An ordered monolayer of the carboxylic acid C13H23F3O2 (R-COOH → RCOO* + ½ H2, R = 12,12,12-trifluorododecyl) on bare Pt(111) surface (molecular coverage 4.28 nm⁻², 2 per periodic cell) was studied in r²SCAN+rVV10 on rev-vdW-DF2 geometries (remark: this kind of calculation missed its lab check; such changes were mostly too negative), where its change in work function after coating (Δφ) equals -0.61 eV.

Within harmonic transition-state theory on r²SCAN+rVV10//rev-vdW-DF2, the elementary step RuCl4* → RuCl3* + Cl* on CH3-covered Ru(0001) with 5.9 preadsorbed CH3 per nm² (cell cross-section 1.02 nm^2) (remark: the same calculation in rev-vdW-DF2 missed its lab check on clean surfaces' barriers; the saddle has no imaginary mode on a rigid slab; the layer rearranges into a higher form than its reference, and a lower one may exist; may be too fast, as any rise to the separated fragments isn't counted; may be bound too weakly, as this method favours another spin) is found to have a log10(k_1/s⁻¹), forward step, T = 200 °C of 10.4, a log10(k_1/s⁻¹), forward step, T = 300 °C of 10.8, a log10(k_1/s⁻¹), forward step, T = 400 °C of 11.1 and a decadic logarithm of the reactive sticking coefficient at 300 °C in the absence of blocking by the layer of 0.0.